crystal  space group  functional  result
Y-Rh-In compound Y$_{2}$RhIn  P4/mmm  r²SCAN  mean Y Bader volume 16.4 Å3; mean Rh Bader volume 27.6 Å3; mean In Bader volume 33.1 Å3
V$_{3}$SiS$_{6}$  P6$_{3}$/mcm  r²SCAN  mean Si Bader volume 7.6 Å3; mean V Bader volume 9.7 Å3; mean S Bader volume 21.2 Å3
potassium yttrium plutonium telluride K$_{2}$YPuTe$_{4}$  P2/m  r²SCAN+rVV10  mean K Bader volume 22.3 Å3; mean Y Bader volume 16.8 Å3; mean Pu Bader volume 23.4 Å3; mean Te Bader volume 50.4 Å3
PbTeS$_{3}$  Pnma  r²SCAN+rVV10  mean Pb Bader volume 24.5 Å3; mean Te Bader volume 20.0 Å3; mean S Bader volume 26.1 Å3